Simulation summary

low-density amorphous structure of InGaZnO4 at 4.75 grams per cubic centimetre, O atom (bonded to 1 In, 1 Ga and 2 Zn; 3.36 Å from the defect) at an O vacancy holding two H (charge +2; as one H on metal and a hydroxyl; the missing O was bonded to 1 Ga and 2 Zn; nearest metals Ga at 1.8 Å, Zn at 2.5 Å, Zn at 2.8 Å, In at 3.1 Å and Ga at 3.7 Å) by LAK on r2SCAN geometries (remark: such values missed their lab check; a learned potential made the glass) => electric quadrupole coupling constant C_Q of the O-17 nucleus 2.82 MHz
rearranged form of amorphous SiO2 with F, one impact of a neutral 50 eV Ar atom, incident along the normal, aimed at a point 0.1 Å from the middle of the widest gap between the top atoms, on a line that passes 1.84 Å from F 0.5 Å below the top and 1.56 Å from O 1.2 Å below the top, slab at 0 K, depths below the host's highest atom, negative above it by r2SCAN molecular dynamics (remark: one trajectory, not a mean; a learned potential made the glass) => potential energy gained by the system at time 254.1 fs 24.32 eV
gas-phase reaction Ag(C5Me5) → Ag + C5Me5 by a collision-limit estimate on r2SCAN-D4//PBE0-D3(BJ) (remark: not checked against measurements) => log₁₀ of the upper-bound high-pressure-limit rate coefficient in s⁻¹ at 200 °C 5.1, log₁₀ of the upper-bound high-pressure-limit rate coefficient in s⁻¹ at 300 °C 7.2, log₁₀ of the upper-bound high-pressure-limit rate coefficient in s⁻¹ at 400 °C 8.7
MoSi2 (I4/mmm), Pd on Si's site by r²SCAN (remark: not checked against measurements) => defect formation energy relative to the lowest-energy Pd site at the Mo-rich limit where a native defect becomes spontaneous 0.00 eV, defect formation energy relative to the lowest-energy Pd site at the Si-rich limit where a native defect becomes spontaneous 5.18 eV, relative formation energy of Pd (most stable site = 0) at chemical potentials midway between the two limits 0.75 eV
CHCHCHCHCHC* → CCHCHCHCHC* + H* on Rh(111) by harmonic transition-state theory on RPBE//rev-vdW-DF2 => log₁₀ of the forward rate constant k_f (s⁻¹) at 200 °C 10.3, log₁₀ of the forward rate constant k_f (s⁻¹) at 300 °C 10.8, log₁₀ of the forward rate constant k_f (s⁻¹) at 400 °C 11.2, log10 of the reverse rate coefficient in s⁻¹ per surface site at 300 °C, for unit coverages of the reacting species 8.3
InP (F-43m) with S replacing 3.12% of the P atoms (6.1×10²⁰ cm⁻³), periodic dopant array, charge state q = 0, cell fixed to the undoped r2SCAN+rVV10 lattice, no SOC by LAK on r2SCAN geometries (remark: the same calculation in HSE06 missed its lab check; the Fermi level is uncertain; the sampled k-points may miss some valleys) => Fermi level position with respect to the valence band edge (E_F − E_v) 2.405 eV, optical band gap widening 0.878 eV
RuCl(CO)2* → Ru(CO)2* + Cl* on Ru(0001) by rev-vdW-DF2 => Ru-Cl separation at the saddle point for the dissociating bond 3.19 Å, ν‡ (magnitude of the imaginary frequency, fixed slab) 67 cm-1, net Bader charge of the adsorbate at the transition state -0.84 e, zero-point energy contribution to the forward activation barrier -0.01 eV
a-HfO2 with OH coverage of 6.7 nm⁻², surface Hf atom (bonded to 6 O, and to O of the adsorbate; 3.2 Å below the adsorbate-free surface's top heavy atom) beside intact adsorbed EtCOOH, adsorbate coverage of 0.84 per nm² by HSE06 ΔSCF on r2SCAN+rVV10 geometries (remark: its lab check passed, but had no case like this; one small patch, and a learned potential made the glass; its calibration, in a metal, may not carry over; less sure for a transition metal in a compound) => Hf 4f7/2 core-electron binding energy (CEBE) from the adsorbate-free substrate's vacuum level on a scale anchored to one measured line 20.90 eV
amorphous indium gallium zinc oxide with an atomic ratio of In:Ga:Zn = 2:1:1, O atom (bonded to 3 In; 2.65 Å from the defect) at interstitial H (charge -1; as a hydroxyl; nearest metals Ga at 2.3 Å, Zn at 2.5 Å, In at 2.7 Å, In at 2.8 Å and Zn at 2.8 Å) by LAK on r2SCAN geometries (remark: such values missed their lab check; a learned potential made the glass; it may ionize in a larger cell; metals trap two of the electrons, and in HSE06 such forms are almost never as stable as charge +1; includes a lasting rearrangement of the glass) => electric quadrupole coupling constant C_Q of the O-17 nucleus 4.08 MHz
Si2W (I4/mmm, No. 139), unsupported nanowire of diameter 0.82 nm with its axis along [110], made, 18 atoms per unit cell, composition W6Si12 by r²SCAN (remark: partly reconstructed from the ideal cut) => density of states at the Fermi level 0.517 states/(eV atom)
O-terminated TiN(111) with 1 ML O on the sites of the next N layer and H on 1/3 of the O atoms, reaction O-H* + TiCl4 → O-TiCl3* + HCl, 0.93 nm² supercell, gas pressure 10 Pa by transition-state theory on optB88-vdW//r2SCAN+rVV10 (remark: r2SCAN+rVV10 missed its lab check on sticking probabilities; a structure isn't fully relaxed) => Arrhenius activation energy of the reaction from the adsorbed state at 250 °C 0.44 eV, log k (base 10, k in s⁻¹) for the surface reaction from the adsorbed state at 250 °C 9.6, log10(k_rev/s⁻¹) at 250 °C 9.3, log10 of the reactive sticking probability at 250 °C -0.2
appearance of F⁺ from gaseous AsF2 under electron impact (co-products: AsF + 2 e⁻) by PBE0-D3(BJ)//ωB97X-D3(BJ) (remark: not checked against measurements) => minimum energy thermochemically required for the reaction at 0 K 21.91 eV
dissociative attachment process e + C2F3Cl → F + CF2CCl⁻ in the gas phase, parent molecule: chlorotrifluoroethylene by r2SCAN-D4//ωB97X-D3(BJ) (remark: not checked against measurements) => minimum energy thermochemically required for the reaction at 0 K 2.70 eV
interstitial O in non-crystalline Ga2O3, site where the 0 charge state forms a peroxide anion, each O coordinated to two Ga, at 1.88 and 2.15 Å for one O and 1.98 and 2.08 Å for the other by HISS (remark: a learned potential made the glass; not checked against measurements, and a related check on crystals missed; one site in one model) => trap depth E_c − E_t (2−/0) 2.31 eV, trap level E_t − E_v (2−/0) 2.17 eV
otherwise H-passivated 4H-SiC(000-1) surface with bilayer-high steps, reaction SiH2Cl2(g) → SiHCl2* + H* (dissociative adsorption) at two neighbouring atoms of a step's edge (bare Si and bare Si), in-plane supercell area 2.62 nm² by rev-vdW-DF2//r2SCAN+rVV10 (remark: not checked against measurements; a structure isn't fully relaxed; its electronic state is in doubt) => energy of reaction, from isolated reactants to product -3.11 eV
bare Cu(111), Si atom (bonded to 3 O and C) of intact adsorbed Si(nPr)(OMe)3, coverage 0.67 per nm² by r2SCAN on r2SCAN+rVV10 geometries => ground-state Bader charge of Si 3.08 e, Bader charge on Si in the core-hole state, including the charge of the hole 2.90 e, gain in QTAIM electron population of the adsorbate due to the core hole (exaggerates the charge transfer) 0.31
the reaction SiHN(C(CH3)(NCH(CH3)2))(CH(CH3)2)* → iPr-amd* + SiH* on Ni/Si-terminated NiSi(111), iPr-amd: N,N'-diisopropylacetamidinate by harmonic transition-state theory on rev-vdW-DF2 (remark: this method missed its lab check on barriers; the surface itself rearranges; the saddle has no imaginary mode on a rigid slab) => log₁₀ of the forward rate constant k_f (s⁻¹) at 200 °C 7.4, log₁₀ of the forward rate constant k_f (s⁻¹) at 300 °C 8.2, log₁₀ of the forward rate constant k_f (s⁻¹) at 400 °C 8.8
gas-phase reaction ZrEt(OMe)3 → Zr(OMe)3 + Et by a collision-limit estimate on CCSD(T)//PBE0-D3(BJ) (remark: not checked against measurements) => log₁₀ of the upper-bound high-pressure-limit rate coefficient in s⁻¹ at 200 °C -10.4, log₁₀ of the upper-bound high-pressure-limit rate coefficient in s⁻¹ at 300 °C -5.1, log₁₀ of the upper-bound high-pressure-limit rate coefficient in s⁻¹ at 400 °C -1.3
gas-phase reaction PH2(SiMe3) → PH + SiHMe3 by ωB97M(2)//PBE0-D3(BJ) (remark: not checked against measurements) => reaction enthalpy at 298 K 243.0 kJ/mol
2×1-reconstructed Si(100) with both atoms of each dimer terminated by one H apiece, inhibitor layer of 3-hexyne (bound by hexyne + H* → C6H11*), in-plane cell area 1.18 nm² by rev-vdW-DF2//r2SCAN+rVV10 (remark: r2SCAN+rVV10 missed its lab check on layers' densities and losses; this layer may not form) => differential reaction energy per molecule between coverages of 0 and 0.8 nm⁻² -2.04 eV, differential reaction energy per molecule between coverages of 0.8 and 1.7 nm⁻² -2.15 eV, differential reaction energy per molecule between coverages of 1.7 and 2.5 nm⁻² -2.10 eV, differential reaction energy per molecule between coverages of 2.5 and 3.4 nm⁻² -1.73 eV, differential reaction energy per molecule between coverages of 3.4 and 4.2 nm⁻² -0.22 eV
CH2CCH* → CHCCH* + H* on Mo(111) by rev-vdW-DF2 (remark: not checked against measurements) => ΔE_rxn (species adsorbed separately) -0.10 eV
interstitial H2 in amorphous Ga-Zn-O (Ga:Zn = 1:2), mean of void-adjacent sites by HISS + transition-state theory with r2SCAN prefactors (remark: a learned potential made the glass; not checked against measurements) => log10 of the lowest-barrier hop rate per second, H2 → H on metal + hydroxyl, charge 0, 100 °C 5.3, log10 of the lowest-barrier hop rate per second, H2 → H on metal + hydroxyl, charge 0, 250 °C 7.0, log10 of the lowest-barrier hop rate per second, H2 → H on metal + hydroxyl, charge 0, 400 °C 8.0
aqueous-phase [VO2(C6H5O2)(OH)]−, tetrahedral, singlet, ligand bound by 1 phenolic O, protonated at phenolic O; ligand, in any protonation state: catecholate by B3LYP-D4/C-PCM with no outer waters => highest harmonic vibrational frequency 3778 cm-1
fluorinated anatase TiO2(101), with 5.2 terminal F and 5.2 bridging F per nm², surface Ti atom (bonded to 2 F and 4 O; 1.7 Å below the surface's top heavy atom; one of 6 alike) by HSE06 ΔSCF on r2SCAN+rVV10 geometries (remark: its lab check passed, but had no case like this; its calibration, in a metal, may not carry over; less sure, as electrons probably drifted into a level that the hole pulls down; functionals disagree widely; less sure for a transition metal in a compound) => Ti 2p3/2 CEBE (vs. vacuum, calibrated to one measured line) 466.17 eV